Calculations on HoPtBi (F-43m) with WC yield a largest local magnetic moment (spin contribution) of 3.684 μ_B.

Calculations on W₃Nb (P4/mmm, tetragonal) with SevenNet-0 (machine-learned potential) yield a bulk modulus K of 290 GPa.

Calculations on LaNi2Ge2 (I4/mmm) with PET-OMat-S (machine-learned potential) yield a V/N of 17.5 Å^3/atom.

Calculations on a sheet of In2TeSe (+1% uniaxial strain in its plane, at right angles to a shortest lattice vector) with DFT-HSE06 (remark: doubtful) yield an E_vac − E_VBM of 5.78 eV.

With DFT-r2SCAN, we obtain for Sn₃Ge₄Te₇ (C2/m, monoclinic) (+3% biaxial strain parallel to (010)) a V/N of 30.3 Å^3/atom.

With DFT-PBE, we obtain for FeCuC₂O₆ (R3̄, rhombohedral) (-2.25% biaxial strain parallel to (0001)) a unit-cell parameter a of 4.608 Å, a unit cell dimension c of 15.71 Å, a density of 4.128 g/cm³, a mean nearest-neighbour (NN) spacing of 1.459 Å, a minimum distance from Fe to its nearest neighbors of 2.071 Å and a maximum distance from Fe to its first-shell neighbors of 2.071 Å.

With PET-OMat-S (machine-learned potential), we obtain for D023 Al₃Hf (I4/mmm, tetragonal) (under uniaxial strain of +2% in the [001] direction) a strain-induced change in total energy of 2.992 meV atom⁻¹ and a uniaxial tensile stress (negative in compression) of 2.936 GPa.

With PBEsol0, we obtain for AlIn₃O₆ (R3, rhombohedral) a theoretical Eg^dir of 4.114 eV.

With revPBE+D3(BJ), we obtain for InNaSe₂ (R3̄m, rhombohedral) (under uniaxial strain of -1.2% in the [11̄00] direction) (remark: without LO-TO splitting) a maximum zone-center phonon frequency (no LO-TO splitting) of 218 cm⁻¹.

With DFT (LDA), we obtain for InPt₂As (Pmn2₁, orthorhombic) an E_form of -0.40 eV per atom.

With PET-OMAD-S (machine-learned potential), we obtain for Hg₂STe (P3m1, trigonal) a V/N of 29.9 Å^3/atom.

Calculations on RuLaBa₂Se₆ (R3̄, rhombohedral) (at 1.5 gigapascals) with DFT-PBE (remark: doubtful) yield a largest local magnetic moment (spin contribution) of 1.354 μ_B.

Calculations on CsAu2Br3 (Cmcm) with DFT-PBE yield an E_form of -0.67 eV per atom.

As measured, unstrained SnSrO3 (perovskite, Pnma) has a static permittivity of 18 (ceramic, 293 K, at 1 MHz). Calculations on SnSrO₃ (Imma, orthorhombic) (-4.5% biaxial strain parallel to (001)) with DFT-PBEsol yield a static dielectric constant ε0 of 15.6.

With DFT-PBE, we obtain for SnZrBa₂O₆ (Fm3̄m, cubic) (at 5 gigapascals) a unit-cell parameter a of 8.303 Å, a density of 6.736 g/cm³, a mean nearest-neighbour (NN) spacing of 2.243 Å and a mean Sn-site bond distance (CN = 6) of 2.068 Å.

Calculations on PdTiZr₂Si₄ (Pm, monoclinic) (under uniaxial strain of +4.5% in the [001] direction) with AM05 yield an average DOS within approximately ±0.2 eV of the Fermi level of 0.435 states/eV per atom.

With revPBE, we obtain for CdAg₂Sc (Fm3̄m, cubic) an average DOS within approximately ±0.2 eV of the Fermi level of 0.674 states/eV per atom and an avg. Fermi velocity vF of 5.001 10⁵ m/s.

With GFN1-xTB (tight binding), we obtain for wurtzite SiGe (P63mc) (started as wurtzite) an isotropic shear modulus μ (Hill approximation) of 37.59 GPa, an E_VRH of 96.76 GPa, an elastic constant C11 of 132.0 GPa, an elastic constant C12 of 53.24 GPa and an elastic constant C13 of 40.10 GPa.

With optB88-vdW, we obtain for Y₃GeF₅ (P6̄2m, hexagonal) a theoretical electronic band gap of 0.15 eV.

Calculations on Co2WMoO8 (P2) with DFT-PBE yield a largest local magnetic moment (spin contribution) of 2.553 μ_B.

With DFT-PBE, we obtain for InBN₂ (P3m1, trigonal) a V/N of 10.7 Å^3/atom.

With DFT-PBEsol, we obtain for Ga₂InN₂Sb (Imm2, orthorhombic) an E_form of -0.14 eV per atom.

In the lab, MgO (Fm-3m) shows a shear modulus of 131 GPa and a Poisson's ratio of 0.18 (298 K). In the lab, MgO (cubic, Fm-3m) shows a Young's modulus of 320 GPa. With PET-OMat-S (machine-learned potential), we obtain for MgO (F4̄3m, cubic) an isotropic shear modulus μ (Hill approximation) of 52.63 GPa, an E_VRH of 136.7 GPa, an elastic constant C11 of 150.4 GPa, an elastic constant C12 of 95.02 GPa, an elastic constant C44 of 80.80 GPa and a ν (Hill average) of 0.299.

Calculations on HgK₄P₂ (R3̄m, rhombohedral) with DFT-PBEsol yield an E_form of -0.37 eV per atom.